Computed values

When the etch step (*Ge)(*GeH)2GeF + HF(g) + H2O(g) → (*GeH)2GeF2 + *GeH + H2O(g) (HF breaking the Ge-Ge back bond, with H2O as the proton's relay) on H-terminated Ge(110) (one H per surface Ge atom) (periodic slab with a lateral area of 1.36 nm²) is calculated with r2SCAN+rVV10 (remark: this method missed its lab check on barriers; a higher saddle may lie on the way; a lower path may exist), the activation barrier (from the adsorbed state) is 1.85 eV, the transition-state energy (relative to the separated reactants) is 0.90 eV and the reverse barrier (from the adsorbed products) is 1.06 eV.